Computed values

Crystal	Space group	Method	Remark	Formation enthalpy [eV atom⁻¹]
MgY2ScC	P4/mmm, tetragonal	r²SCAN+SOC	-	-0.38
Sc6Li2CdGa3	Immm, orthorhombic	r2SCAN meta-GGA	-	-0.44
CdV2Te4	C2/m, monoclinic	vdW-DF2	-	-0.24
AgSbSe3	Cmcm, orthorhombic	HSE06 hybrid DFT	-	-0.05
Li4SrBi2	R-3m, rhombohedral	DFT-LDA	-	-0.74
Na2LiInBr2Cl4	P1, triclinic	r²SCAN+D3(BJ)-ATM	-	-1.79
ordered KAuSe1.5S0.5	Amm2, orthorhombic	SevenNet-0 (machine-learned potential)	-	-0.61
Ta3Nb2W	Cmmm, orthorhombic	HSE06 hybrid DFT	-	-0.03
Y4Ir2AgAuC2	I4/mmm	rMS-RPBEl	-	-0.65
In5P2AsSb2	R3m	r2SCAN meta-GGA	-	-0.28
BaBi2S2O4	C2	PBEsol+D3(BJ)	-	-1.10
ordered La2GaSi2.5Ge0.5	C2, monoclinic	SevenNet-0 (machine-learned potential)	-	-0.72
Mn2Ni3Ag	P4/mmm	GGA-PBEsol	-	0.08
NbRu2	P63/mmc	PET-OMat-S (machine-learned potential)	-	0.07
MgNbNi2	P4/mmm	r2SCAN meta-GGA	-	-0.13
In2BiSe	R-3m, rhombohedral	RPA@r²SCAN	doubtful: it includes the strain energy of another functional's geometry	-0.20
Zn2HfO4	Cmmm, orthorhombic	MACE-MPA-0 (machine-learned potential)	-	-2.40
Nb3WC2N2	Pmm2	GGA-PBEsol	-	-0.69
RuIrNiAl3	P3m1, trigonal	r2SCAN meta-GGA	-	-0.85
SrNiMn2	R3m	HSE06 hybrid DFT	not the ground state	0.08
BaCa2O3	Immm, orthorhombic	HSE06 hybrid DFT	-	-2.74
TaTi2AlB8	P6/mmm, hexagonal	AM05	-	-0.76
ordered In0.25Ga0.75P0.25Sb0.75	Pmm2, orthorhombic	r2SCAN meta-GGA	-	-0.22
LiBS2 (lithium metathioborate)	I-42d, tetragonal	LAK	-	-0.97